KCr3S2O14H6 in R-3m by r2SCAN+U => isochoric specific heat at 298 K 0.771 J/(g K)
ordered Cs0.5Rb0.5Te0.5Se0.5 in P3m1 by r2SCAN+rVV10 => isochoric specific heat at 298 K 0.231 J/(g K)
Li7NbO6 in R3 by r²SCAN => isochoric specific heat at 298 K 1.05 J/(g K)
Pb2BO3Br in P321 by r²SCAN => isochoric specific heat at 298 K 0.241 J/(g K)
lanthanum scandium chromium sulfide (La2ScCrS6) in P2_1/c by r²SCAN => isochoric specific heat at 298 K 0.402 J/(g K)
Na2Fe(SO4)F3 in P21/m by r2SCAN+U => isochoric specific heat at 298 K 0.810 J/(g K)
gallium vanadate in C2/m by r²SCAN => isochoric specific heat at 298 K 0.588 J/(g K)
strontium vanadium fluoride (SrV2F6) in P-31m by r2SCAN+U => isochoric specific heat at 298 K 0.637 J/(g K)
barium hafnium arsenide (Ba4HfAs4) in P4_2/nmc by r2SCAN+rVV10 => isochoric specific heat at 298 K 0.213 J/(g K)
SrTiF6·2H2O in P2_1/c by r²SCAN => isochoric specific heat at 298 K 0.842 J/(g K)
Gd6Cs2N2Te7 in C2/m by r2SCAN+rVV10 => isochoric specific heat at 298 K 0.188 J/(g K)
Ac3O4I in P4/mmm by r²SCAN => isochoric specific heat at 298 K 0.202 J/(g K)
RbAsO2 in Pbcm by r²SCAN => isochoric specific heat at 298 K 0.429 J/(g K)
Pb2Cu3O14N2Se2 in Cmc2_1 by r2SCAN+rVV10 => isochoric specific heat at 298 K 0.408 J/(g K)
FeSr2O3Cl in P4/nmm by r2SCAN+U => isochoric specific heat at 298 K 0.476 J/(g K)
zinc-blende gallium(III) arsenide by r²SCAN => isochoric specific heat at 298 K 0.320 J/(g K)